Calculated properties

compound  space group  system  functional  remark  surface energy γ [J/m2]
wurtzite BN  -  (101̄0) facet, 6.6 Å thick  revPBE  doubtful: it includes the strain energy of another functional's geometry  -0.9
Zn2Al3  Immm  (010) surface, 14.2 Å film  DFT (PBEsol)  -  1.0
ScAuGe  #129  (100) facet, 4.8 Å thick  PET-OMAD-S (machine-learned potential)  -  0.8
Nb₂CN  #156  (112̄0) facet, 9.9 Å thick  PET-MAD-S 1.6 (machine-learned potential)  -  1.8
monoclinic GaAlO₃  #12  (100) facet, 17.7 Å thick  PBE+D3  doubtful: it includes the strain energy of another functional's geometry  0.7
TiW₆  #12  (110) facet, 8.6 Å thick  EAM (force field)  -  2.7
AgAl₃  #166  (010) facet, 4.3 Å thick  r2SCAN meta-GGA  doubtful: it includes the strain energy of another functional's geometry  1.0
FeAsS  #14  (001) facet, 5.3 Å thick  MACE-MPA-0 (machine-learned potential)  -  1.1